Computed values

intermetallic IrAg$_2$Zn$_8$ (010) surface (space group Immm), 10.1 Å thick film
functional: r2SCAN+SOC
remark: doubtful
density of states within about 0.2 eV of the Fermi level: 0.296 states/eV per atom